compound, space group, method, remark, total magnetic moment per atom [μB per atom]
Hf3TaSn2B6, P3m1, r²SCAN, -, 0.00
Ca9Lu2O12, C2/m, HSE06, -, 0.00
Cs3SbSe3, P2_13, r2SCAN+rVV10, -, 0.00
TiRh3Ga2, P4/nmm, r2SCAN-L, -, 0.00
V2O5, P2_1/c, r2SCAN+U, -, 0.00
CdSnO2(OH)2, C2/m, r²SCAN, -, 0.00
SrV5As4O17, P4, r2SCAN+U, the magnetic order is undecided, 0.04
AuReN2, R-3m, r²SCAN, -, 0.00
Rb2Bi2Hf3S10, P4_2/m, r2SCAN+rVV10, -, 0.00
Mg25SnSe27, Imm2, r2SCAN+rVV10, -, 0.00
HfGe, P2_1/m, r²SCAN, -, 0.00
PtCu2, Pmmm, r²SCAN, -, 0.00
Pd4Cu3Al9, P-3m1, r²SCAN, -, 0.00
NaCr2Te4, R-3m, r2SCAN+rVV10, -, 0.00
Co2NiGa3, P-3m1, r²SCAN, -, 0.31
Ti2ZnO, Cmcm, r²SCAN, the magnetic order is undecided, 0.00
InGaO2(OH)2, P21/m, HSE06+D3, -, 0.00
NiRuSb6, Pn-3, r²SCAN, -, 0.00
LiTi2CO2, P6_3/mmc, r²SCAN, -, 0.00
Zn19Sn(CN2)20, P1, r²SCAN, -, 0.00
γ-Y2Si2O7, -, r²SCAN, -, 0.00
NaGaOS, Cmcm, r2SCAN+rVV10, -, 0.00
CsK2Bi2Ta3O12, R-3m, r²SCAN, -, 0.00
YPd2Ga, Pnma, r²SCAN, -, 0.00